Calculated properties

Bi<sub>4</sub>AgPt<sub>3</sub>Ba<sub>2</sub> (P-4m2, #115) by r2SCAN+rVV10 -> states at Fermi level with spin-orbit coupling 0.43 per eV per atom
Ag6SnF12 (R-3) by r2SCAN meta-GGA -> shear modulus 10.0 GPa, Young's modulus 28.6 GPa, Poisson ratio 0.42, density 5.74 g/cm³, hydrostatic bulk modulus 62.0 GPa, universal anisotropy index 0.23
Al<sub>3</sub>Cu<sub>4</sub> (R-3, #148) by r2SCAN meta-GGA -> interband ε2 (3 eV) 17, interband ε2 (5 eV) 5.6
PtRu (P4/nmm, #129) by r2SCAN meta-GGA -> states at the Fermi level per eV per atom of its element (Ru 4d) 0.94, states at the Fermi level per eV per atom of its element (Pt 5d) 0.60
CrPt2Sn4 (R-3m) by r2SCAN meta-GGA -> site moments (Cr) 3.56 μB
GaBaSbS<sub>4</sub> (P2<sub>1</sub>/m, #11) by r2SCAN+rVV10 -> elastic constant (C44) 11.7 GPa, elastic constant (C55) 18.8 GPa, elastic constant (C66) 9.7 GPa, elastic constant (C15) -4.3 GPa, elastic constant (C25) 2.1 GPa, elastic constant (C35) 13.2 GPa
scheelite-type NaIO4 (I41/a) by r2SCAN meta-GGA -> electrons per atom (filled shells, I 5p) 1.6, band centre from the valence band top (filled shells, I 5p) -4.83 eV, electrons per atom (filled shells, O 2p) 4.9, band centre from the valence band top (filled shells, O 2p) -1.68 eV
La<sub>2</sub>GeTe (Pmmn, #59) by r2SCAN+rVV10 -> interband ε2 (0.5 eV) 19, interband ε2 (0.75 eV) 15, interband ε2 (1 eV) 12, interband ε2 (1.25 eV) 11, interband ε2 (1.5 eV) 11, interband ε2 (2 eV) 9.0